DFT results

monoclinic TeSO$_4$ [Cc, no. 9] was studied in r2SCAN, where its static dielectric constant equals 16.5.
A native Cu interstitial (Cu$_\text{i}$) in tetragonal CuIn$_3$As$_2$Se$_2$ [P$\bar{4}$m2, no. 115] was studied in the study of a defect (r²SCAN+rVV10, against HSE06's band edges), where its defect formation energy for a midgap Fermi level, minimized over the allowed atomic chemical potentials equals 0.80 eV and its midgap interstitial formation energy E$_{form}$ relative to the elemental phase equals 0.80 eV.
Within r2SCAN, Ni5Si [Cmmm] is found to have a magnetic moment of 0.32 μB/atom.
Within r2SCAN, a (111) slab of orthorhombic TiTa$_3$B$_4$ [Pmm2, no. 25] is found to have a specific surface energy of 3.35 J/m^2.
Within the study of doping limits (r²SCAN, against HSE06's band edges), triclinic Sr$_5$Mo$_2$N$_7$ [P$\bar{1}$, no. 2] is found to have an n-type Fermi-level limit below E$_C$ of -0.04 eV, a Fermi-level limit for hole doping, measured upward from the top of the valence band of -0.39 eV and a larger of the n-type and p-type doping limits of -0.04 eV.
The (100) surface of LaIr2Ge2 [P4/nmm] was studied in r²SCAN+rVV10, where its specific surface energy equals 1.61 J/m^2.
monoclinic Ba$_2$Mg$_2$MnF$_{10}$ [C2/m, no. 12] was studied in r²SCAN+U (remark: the magnetic order is undecided), where its largest site-resolved magnetic moment equals 4.18 Bohr magnetons, its magnetization equals 0.28 T and its energy by which FM order is favored over the best competing order equals 0.0 meV per magnetic atom.
orthorhombic calcium tantalum oxynitride [Pnma, no. 62] was studied in HSE06, where its theoretical direct band gap equals 1.87 eV. Experiment gives it an optical gap of 2.4 eV (powder, diffuse reflectance onset).
cubic praseodymium stannate [Fd$\bar{3}$m, no. 227] was studied in r²SCAN+rVV10 (remark: 4f moments left out), where its magnetic moment equals 0.00 μB/atom.
tetragonal MgZr$_3$Zn$_4$ [I4/mmm, no. 139] was studied in r2SCAN, where its shear elastic modulus equals 48 GPa and its modulus of elasticity in tension equals 124 GPa.
Within r²SCAN+rVV10, orthorhombic LiScSiO$_4$ [Pnma, no. 62] is found to have a splitting between the lowest and next conduction bands at the conduction band minimum of 0.16 eV, a smallest energy separation to the next band among states near the valence band maximum of 0.00 eV, a minimum eigenvalue of the hole effective-mass tensor of 1.30 m₀, a m$_h$* along the heaviest direction of 30.6 m₀, an energy separation between the VBM and the opposite-spin valence band edge of 0.00 eV and a VB1–VB2 splitting at the VBM of 0.11 eV.
tetragonal Ba$_4$SrO$_5$ [I4/m, no. 87] was studied in HSE06, where its theoretical band gap equals 3.49 eV.